According to AM05, the (11-20) surface of LiSrP (space group P63/mmc) (4.3 Å film) has an ionization potential (IP) of 2.09 eV.